Fe(CH4N2S)(H2O)5³⁺ (aq), octahedral, sextet, ligand bound by 1 S; ligand, in any protonation state: thiourea; ωB97M-V/SMD//B3LYP-D4 with no outer waters; Fe–S(ligand) Wiberg bond index 0.63; smallest WBI between Fe and a coordinated water molecule 0.18; highest WBI among the Fe–H2O bonds 0.25